When antimony selenoiodide (No. 62) is calculated with DFT-HSE06, the calculated band gap E_g is 1.99 eV. Measurements on it find an optical gap of 1.63 eV (optical absorption).
When Nb2Pd2Zn (No. 139) is calculated with DFT-PBE, the ħω_p (minimum over directions) is 4.85 eV, the highest Drude plasma frequency along any direction is 5.22 eV, the root-mean-square band velocity at E_F is 5.58 10⁵ m/s, the ρλ product is 11.9 10⁻¹⁶ Ω m², the ρλ figure of merit along the optimum axis is 11.8 10⁻¹⁶ Ω m² and the product of bulk resistivity and mean free path along the least favourable axis is 12.1 10⁻¹⁶ Ω m².